Calculated properties

r²SCAN run on a-In–Ga–Zn–O with cation ratio In:Ga:Zn = 2:3:1, Ga atom (bonded to 4 O; 3.56 Å from the defect) at interstitial H (charge +1; as a hydroxyl; nearest metals Ga at 2.6 Å, In at 2.7 Å, In at 2.7 Å, Zn at 3.2 Å and Ga at 3.2 Å) (remark: such values missed their lab check; a learned potential made the glass; includes a lasting rearrangement of the glass) finished: nuclear quadrupole coupling constant C_Q of ⁷¹Ga = 23.5 MHz, EFG tensor asymmetry = 0.46
ωB97M-V/SMD//B3LYP-D4 run on aqueous cleavage of the Si-O bond of Si(CH3)2-O in the ring Si(CH3)2O(SiH2O) (a cluster model of a low-k organosilicate) by F⁻, 1 M etchant, 3 more waters treated explicitly, associative channel (remark: this method missed its lab check) finished: electronic energy of the Si–F bond-forming first transition state with respect to the separated reactants = -24.9 kJ mol⁻¹, ΔE_elec of the intermediate (adduct) vs. separated reactants = -65.2 kJ mol⁻¹, electronic energy change from the isolated reactants to transition state 2 (Si-O bond dissociation) = -59.7 kJ mol⁻¹, electronic energy of the product complex relative to the isolated reactants = -114.8 kJ mol⁻¹
r²SCAN run on a-In–Ga–Zn–O with cation ratio In:Ga:Zn = 2:1:2, In atom (bonded to 5 O; to 6 O without the defect; 2.73 Å from the defect) at an O vacancy (charge +2; the missing O was bonded to 2 In, 1 Ga and 1 Zn; nearest metals Ga at 1.6 Å, Zn at 1.9 Å, In at 2.5 Å, In at 2.7 Å and In at 3.3 Å) (remark: not checked against measurements; a learned potential made the glass; includes a lasting rearrangement of the glass; without the cell's charged background, about 0.2 eV higher per unit of positive charge; with the core hole its sign may differ) finished: ΔE_B(In 1s, initial state) with respect to the pristine-film In average = -0.02 eV, initial-state contribution to the In 1s binding energy shift, referenced to the same atom with no defect present = 0.18 eV
r²SCAN run on a-In–Ga–Zn–O with cation ratio In:Ga:Zn = 1:1:4, O atom (bonded to 1 In and 3 Zn; 3.44 Å from the defect) at an O vacancy (charge 0; the missing O was bonded to 4 Zn; nearest metals Zn at 1.6 Å, Zn at 1.9 Å, Zn at 1.9 Å, Zn at 3.0 Å and In at 3.6 Å) (remark: such values missed their lab check; a learned potential made the glass; the sign means little, as η is near 1) finished: electric quadrupole coupling constant C_Q of the O-17 nucleus = 2.66 MHz, EFG tensor asymmetry = 0.94
DD-RSH-CAM run on BiSbTe₃ (P2/m), Re dopant on a Bi site, chemically ordered alloy finished: minimum Re–Te interatomic distance in charge state +1 = 2.74 Å, off-centre displacement of the Re atom at charge +1 = 0.30 Å, minimum Re–Te interatomic distance in charge state 0 = 2.70 Å, off-centre displacement of the Re atom at charge 0 = 0.27 Å
r²SCAN+rVV10 run on α-cristobalite SiO2(101) with 4.9 single silanols per nm², band of the O-H stretch of weakly hydrogen-bonded OH bonded to Si (2 modes per cell) at the reacting site before the step B-O-H* + HfCl4 → B-O-HfCl3* + HCl (earlier: BCl3 binds at O-H and loses Cl as HCl, then H2O replaces the grafted group's Cl with OH, releasing HCl (twice)), 1.6 nm² cell (remark: not checked against measurements) finished: surface-normal component of the infrared intensity per cell = 8.8 km/mol
rev-vdW-DF2 run on clean Rh(111) surface, band of the scissor of NH2 bonded to N and Rh (one mode per cell) at the reacting site after the step N2H4 → NHNH2* + H* (N2H4 dissociates at a bond to H), simulation cell of 1.0 nm² (remark: such values missed their lab check in r2SCAN+rVV10; the product may have lower forms) finished: harm. freq. = 1540 cm⁻¹
rev-vdW-DF2//r²SCAN+rVV10 run on Ru(101̄0) slab, initially bare, with H surface coverage of 26.2 atoms per square nanometre, reaction H(g) → H(surface), cell area 0.92 nm² (remark: r2SCAN+rVV10 missed its lab check; r2SCAN+rVV10's magnetism here may be an artefact) finished: average reaction energy from zero to this coverage = -2.73 eV
rev-vdW-DF2 run on CHCCHCHCHO adsorbate on Pt(111) finished: shortest C–Pt bond length between adsorbate and surface = 1.98 Å, shortest O–Pt bond length between adsorbate and surface = 2.16 Å, longest C-C bond length in the adsorbate = 1.50 Å, intra-adsorbate C–O bond length = 1.28 Å
LDA run on polar o-HfO₂ with 6.25% of the cations replaced by Lu and 1.56% of the O sites left vacant as compensation, film constrained in plane to the (111) net of the polar phase, biaxially strained by -2%, own lowest-energy orientation, alloy modeled by one Hf₃₀Lu₂O₆₃ SQS (remark: not checked against measurements) finished: energy relative to the polar orthorhombic Pca2_1 film = -0.8 meV per formula unit
r²SCAN run on P42/nmc HfO₂ containing 12.5 cation% Gd, 6.25 cation% Si and compensating vacancies on 3.12% of O sites, no applied stress, one SQS realization with cell contents Hf₂₆Gd₄Si₂O₆₂ (remark: the same calculation in r2SCAN+rVV10 missed its lab check; the polar phase is strongly distorted; the tetragonal cell is distorted, and is tetragonal only on average) finished: energy above the polar orthorhombic phase (Pca2_1) = -57.1 meV per formula unit
HSE06 ΔSCF run on amorphous SiO2 on amorphous InGaZnO4, O atom (bonded to 1 S at 1.53 Å and 1 Ga at 1.92 Å with an angle of 131°; bonded to the added S; 3.4 Å into the amorphous InGaZnO4 from the interface) at an O vacancy with added S (charge +6; 2.8 Å into the amorphous InGaZnO4 from the interface) in a stack (remark: atoms' shifts narrowly missed their lab check; one small model of the interface; includes a wider rearrangement of the stack; an unsure alignment; atoms move off their sites; the passivant doesn't stay bonded at the defect) finished: change in the same atom's O 1s binding energy on introducing the defect = 2.48 eV
RPBE//rev-vdW-DF2 run on decomposition of chemisorbed or physisorbed AlH₃F to surface-bound AlH₃ and F on Al/Ru-terminated RuAl(110) (remark: this method puts whole depositions too far uphill) finished: reaction energy E_rxn, non-interacting separate adsorbates = 0.57 eV
one-shot HSE06 on r²SCAN+rVV10 orbitals and geometries run on freestanding HfO₂ membrane with (100) faces and 6 cation layers, derived from the monoclinic P21/c polymorph, replacement of 3 O by 2 N at an areal density of 1 per 27 Å² on each face (remark: not checked against measurements; the k-mesh can miss a band edge) finished: electron affinity from the bulk CBM, averaged over both surfaces = 0.94 eV
HSE06 on r²SCAN+rVV10 geometries run on polar orthorhombic ZrO₂ (space group Pca2₁), (101) film at -3% in-plane biaxial strain, single-domain switching, polar and nonpolar (spacer) layers trading places finished: theoretical energy band gap (at the transition state) = 5.75 eV
r²SCAN run on aluminium nitride (AlN), pair made of a Ga dopant on an Al site and a Ga dopant on an Al site, charge 0, atom: N with 2 Al at 1.87 Å and 2 Ga at 1.94 to 1.95 Å, 1.9 Å from the defect finished: ground-state q_Bader(N) = -2.02 e, Bader charge difference Δq of N (defective minus pristine crystal) = 0.39 e
HSE06 ΔSCF on r²SCAN+rVV10 geometries run on ZnO(0001) (wurtzite, hydroxylated, 5.6 bridging OH/nm²), N atom (in C4H13N2OSn; bonded to 2 C and Sn, and to Zn of the surface) of the adsorbed product of the step O-Sn(NMe2)3* + H2O → O-Sn(NMe2)2(OH)* + HNMe2 (earlier: Sn(NMe2)4 binds at O-H and loses NMe2 as HNMe2), coverage 0.92 × 10¹⁴ cm⁻² (remark: its lab check passed, but had no case like this; the slab has an unscreened polarization field; the slab's own field lowers the top's lines by roughly 0.2 eV against the substrate's; the product may have lower forms) finished: N 1s BE (vs. E_vac of the adsorbate-free surface, one-point calibration to experiment) = 401.44 eV
ωB97X-D3(BJ) run on bimolecular oxidative-addition reaction between RuCl₂(CO)₂(g) and CH₃OH(g) producing RuH(CH₃O)Cl₂(CO)₂(g) finished: Hirshfeld stockholder charge of the first reactant's ruthenium atom = 0.47 e, second reactant's reacting O–H bond length = 0.96 Å, MBO of the reacting O–H bond in reactant 2 = 0.98, Hirshfeld partial charge on the O atom of the second reactant = -0.26 e
HSE06 on r²SCAN geometries run on a-In-Zn-O (cation ratio In:Zn = 5:1), In atom (bonded to 5 O; 2.77 Å from the defect) at interstitial H (charge +1; as a hydroxyl; nearest metals In at 2.6 Å, In at 2.8 Å, In at 2.9 Å, In at 2.9 Å and In at 3.1 Å) (remark: such values missed their lab check, which had only other elements; a learned potential made the glass) finished: ¹¹⁵In NQCC (C_Q) = 334 MHz
G0W0@ωB97X-D3(BJ)//ωB97X-D3(BJ) run on gaseous Ti(NMe2)3, name: tris(dimethylamido)titanium (remark: not checked against measurements) finished: binding energy of occupied level 1, counted from the highest, with levels of like energy grouped = 6.3 eV, binding energy of occupied level 2, counted from the highest, with levels of like energy grouped = 7.9 eV, binding energy of occupied level 3, counted from the highest, with levels of like energy grouped = 8.3 eV, binding energy of occupied level 4, counted from the highest, with levels of like energy grouped = 10.8 eV, binding energy of occupied level 5, counted from the highest, with levels of like energy grouped = 11.2 eV, binding energy of occupied level 6, counted from the highest, with levels of like energy grouped = 12.6 eV
ωB97M-V//r²SCAN+rVV10 run on hydroxyl-covered (0001) face of hexagonal La₂O₃ with an areal density of 10.0 OH nm⁻², reaction O-H* + TiCl4 → O-TiCl3* + HCl (first ligand exchange), surface supercell of 1.20 nm² (remark: not checked against measurements) finished: net reaction energy including product desorption, from separated reactants to separated products = -1.68 eV, energy of the separated products relative to the separated reactants, at the best site found = -2.52 eV, energy of reaction from isolated reactants to adsorbed products, before any product desorbs = -1.81 eV, desorption energy of the gas-phase product = 0.12 eV
RPBE//r²SCAN+rVV10 run on Ti(0001) with 0.8×10¹⁴ I/cm² on its terrace, etch step *TiI3 + *I → TiI4(g) (the Ti is an adatom, and takes I from the terrace), cell area 1.19 nm² (remark: not checked against measurements; its electronic state is in doubt; r2SCAN+rVV10's magnetism here may be an artefact) finished: E_rxn to the isolated products = 4.54 eV, reaction energy to the adsorbed products, before desorption = 0.39 eV, desorption energy of the volatile product = 4.14 eV
HSE06 on r²SCAN geometries run on a-In-Ga-O (cation ratio In:Ga = 2:1), O atom (bonded to 3 Ga; 2.60 Å from the defect) at an O vacancy (charge 0; the missing O was bonded to 2 In and 2 Ga; nearest metals Ga at 1.6 Å, Ga at 1.7 Å, In at 2.6 Å, In at 2.8 Å and Ga at 3.4 Å) (remark: such values missed their lab check; a learned potential made the glass; includes a lasting rearrangement of the glass) finished: electric quadrupole coupling constant C_Q of the O-17 nucleus = 5.41 MHz
PBEsol run on pristine β-Ga₂O₃(010), band of the rock of CH3 bonded to N (mixed with the antisymmetric deformation of CH3 bonded to N; the highest in wavenumber of 3 such; one mode per cell) at the reacting site after the step SiMe3(NMe2) → SiMe3* + NMe2*, simulation cell of 1.4 nm² (remark: such values missed their lab check in r2SCAN+rVV10; the product may have lower forms) finished: harm. freq. = 1194 cm⁻¹